Formula & System & Method & Remark & Binding energy of the occupied level numbered 7 from the HOMO, degenerate sets counted once [eV] & Binding energy of the occupied level numbered 8 from the HOMO, degenerate sets counted once [eV] & Binding energy of the occupied level numbered 9 from the HOMO, degenerate sets counted once [eV] & Binding energy of the occupied level numbered 10 from the HOMO, degenerate sets counted once [eV] & Binding energy of the occupied level numbered 11 from the HOMO, degenerate sets counted once [eV] & Binding energy of the occupied level numbered 12 from the HOMO, degenerate sets counted once [eV] \\
\hline
gaseous HfCl(OMe)2 & name: chlorodimethoxohafnium & G0W0@ωB97X-D3(BJ)//ωB97X-D3(BJ) & not checked against measurements & 15.5 & 15.8 & 15.8 & 16.1 & 22.3 & 23.8 \\